| formula | system | functional | remark | result |
|---|---|---|---|---|
| second transition state in the aqueous cleavage of the Si-N bond of Si(NH2)3-N(SiH3)2 (a cluster model of silicon nitride) by H2O2 (keeping its O-O bond) | 3 further explicit waters, etchant at 1 mol/L, associative path; at this point: H transfer | ωB97M-V/SMD//B3LYP-D4 | - | Si-N Wiberg bond order (bond to the leaving group) 0.65; IAO net charge q(Si) of the central atom 1.70 e; IAO partial charge of the leaving nitrogen atom -1.34 e |
| third intermediate in breaking the Si-N bond of the SiCN model cluster SiF$_{3}$-NHCH$_{3}$ with water, in water | 3 further explicit waters, in pure water, associative path; at this point: adduct | ωB97M-V/SMD//B3LYP-D4 | - | Si-N Wiberg bond order (bond to the leaving group) 0.44; IAO net charge q(Si) of the central atom 2.01 e; IAO partial charge of the leaving nitrogen atom -0.63 e; Wiberg index of the Si–O bond just formed 0.75 |
| first intermediate in the aqueous cleavage of the Si-N bond of Si(OSiH3)(NH2)2-NHSiH3 (a cluster model of silicon oxynitride) by OH⁻ with N(CH3)4⁺ | 3 further explicit waters, etchant at 1 mol/L, its parts already together, associative path; at this point: adduct | ωB97M-V/SMD//B3LYP-D4 | - | Si-N Wiberg bond order (bond to the leaving group) 0.72; IAO net charge q(Si) of the central atom 1.73 e; IAO partial charge of the leaving nitrogen atom -1.17 e |
| the first intermediate in the aqueous cleavage of the Si-N bond of SiF3-N(CH3)SiH3 (a cluster model of SiCN) by HF | 3 further explicit waters, etchant at 1 mol/L, associative path; at this point: adduct | ωB97M-V/SMD//B3LYP-D4 | - | Si-N Wiberg bond order (bond to the leaving group) 0.72; IAO net charge q(Si) of the central atom 1.99 e; IAO partial charge of the leaving nitrogen atom -1.02 e |
| intermediate in the aqueous cleavage of the Si-N bond of Si(NHSiH3)2(NH2)-NH2 (a cluster model of silicon nitride) by HF with HCl | 3 further explicit waters, etchant at 1 mol/L, its parts already together, associative path; at this point: adduct | ωB97M-V/SMD//B3LYP-D4 | - | Si-N Wiberg bond order (bond to the leaving group) 0.46; IAO net charge q(Si) of the central atom 1.78 e; IAO partial charge of the leaving nitrogen atom -0.77 e; Wiberg index of the Si–F bond just formed 0.47 |
| first transition state in the aqueous cleavage of the Si-N bond of Si(NH2)F2-NHSiH3 (a cluster model of silicon nitride) by F⁻ with NH4⁺ | 3 further explicit waters, etchant at 1 mol/L, its parts already together, associative path; at this point: Si-F forms | ωB97M-V/SMD//B3LYP-D4 | the vibrations don't confirm a saddle | Si-N Wiberg bond order (bond to the leaving group) 0.81; IAO net charge q(Si) of the central atom 1.95 e; IAO partial charge of the leaving nitrogen atom -1.20 e; Wiberg index for the partially formed Si-F bond 0.07 |
| the third intermediate in the aqueous cleavage of the Si-N bond of Si(NHSiH3)(NH2)2-NHSiH3 (a cluster model of silicon nitride) by OH⁻ with N(CH3)4⁺ | 3 further explicit waters, etchant at 1 mol/L, its parts already together, associative path; at this point: adduct | ωB97M-V/SMD//B3LYP-D4 | - | Si-N Wiberg bond order (bond to the leaving group) 0.31; IAO net charge q(Si) of the central atom 1.71 e; IAO partial charge of the leaving nitrogen atom -0.96 e; Wiberg index of the Si–O bond just formed 0.60 |
| intermediate no. 3 in the aqueous reaction of the OH⁻ anion that cleaves the Si-N bond of SiF$_{3}$-NHSiH$_{3}$, a silicon-nitride cluster model | 4 further explicit waters, etchant at 1 mol/L, associative path; at this point: adduct | ωB97M-V/SMD//B3LYP-D4 | - | Si-N Wiberg bond order (bond to the leaving group) 0.35; IAO net charge q(Si) of the central atom 1.96 e; IAO partial charge of the leaving nitrogen atom -0.95 e; Wiberg index of the Si–O bond just formed 0.92 |
| second transition state of the Si-N bond-breaking wet-etch reaction of Si(NHSiH$_{3}$)$_{2}$(OH)-NHSiH$_{3}$ (SiN_x cluster model) with aqueous HF$_{2}$⁻ | 3 further explicit waters, etchant at 1 mol/L, associative path; at this point: 2 H transfers | ωB97M-V/SMD//B3LYP-D4 | - | Si-N Wiberg bond order (bond to the leaving group) 0.76 |
| the first intermediate in the aqueous cleavage of the Si-N bond of Si(OH)3-NHSiH3 (a cluster model of silicon nitride) by F⁻ | 2 further explicit waters, etchant at 1 mol/L, associative path; at this point: adduct | ωB97M-V/SMD//B3LYP-D4 | - | Si-N Wiberg bond order (bond to the leaving group) 0.73; IAO net charge q(Si) of the central atom 1.86 e; IAO partial charge of the leaving nitrogen atom -1.19 e; Wiberg index of the Si–F bond just formed 0.43 |
| the fifth intermediate in the aqueous cleavage of the Si-N bond of Si(NH2)2F-N(SiH3)2 (a cluster model of silicon nitride) by water (helped by NH3) | 3 further explicit waters, etchant at 1 mol/L, associative path; at this point: adduct | ωB97M-V/SMD//B3LYP-D4 | - | Si-N Wiberg bond order (bond to the leaving group) 0.59; IAO net charge q(Si) of the central atom 1.79 e; IAO partial charge of the leaving nitrogen atom -1.32 e |
| the first transition state in the aqueous cleavage of the Si-N bond of SiF3-N(SiH3)2 (a cluster model of silicon nitride) by H3PO4 | 4 further explicit waters, etchant at 1 mol/L, associative path; at this point: Si-O forms | ωB97M-V/SMD//B3LYP-D4 | - | Si-N Wiberg bond order (bond to the leaving group) 0.81; IAO net charge q(Si) of the central atom 2.02 e; IAO partial charge of the leaving nitrogen atom -1.34 e; Wiberg index for the partially formed Si-O bond 0.15 |
| fifth transition state in the aqueous cleavage of the Si-N bond of Si(NH2)2(OH)-NH2 (a cluster model of silicon nitride) by H3PO4 with H3O⁺ | 3 further explicit waters, etchant at 1 mol/L, its parts already together, associative path; at this point: Si-N breaks | ωB97M-V/SMD//B3LYP-D4 | - | Si-N Wiberg bond order (bond to the leaving group) 0.10; IAO net charge q(Si) of the central atom 1.83 e; IAO partial charge of the leaving nitrogen atom -0.85 e |
| intermediate no. 3 in the aqueous reaction of the H$_{2}$F$_{3}$⁻ anion that cleaves the Si-N bond of Si(NH$_{2}$)$_{3}$-NH$_{2}$, a silicon-nitride cluster model | 3 further explicit waters, etchant at 1 mol/L, associative path; at this point: adduct | ωB97M-V/SMD//B3LYP-D4 | - | Si-N Wiberg bond order (bond to the leaving group) 0.79; IAO net charge q(Si) of the central atom 1.79 e; IAO partial charge of the leaving nitrogen atom -1.01 e; Wiberg index of the Si–F bond just formed 0.49 |
| the third transition state in the aqueous cleavage of the Si-N bond of SiF3-N(SiH3)2 (a cluster model of silicon nitride) by HF | 1 further explicit water, etchant at 1 mol/L, associative path; at this point: Si-O forms | ωB97M-V/SMD//B3LYP-D4 | - | Si-N Wiberg bond order (bond to the leaving group) 0.45; IAO net charge q(Si) of the central atom 2.04 e; IAO partial charge of the leaving nitrogen atom -1.10 e; Wiberg index for the partially formed Si-O bond 0.06 |
| the second transition state in the aqueous cleavage of the Si-N bond of Si(NHSiH3)(NH2)2-NHSiH3 (a cluster model of silicon nitride) by HF2⁻ with NH4⁺ | 3 further explicit waters, etchant at 1 mol/L, its parts already together, associative path; at this point: H transfer | ωB97M-V/SMD//B3LYP-D4 | - | Si-N Wiberg bond order (bond to the leaving group) 0.78; IAO net charge q(Si) of the central atom 1.77 e; IAO partial charge of the leaving nitrogen atom -1.17 e |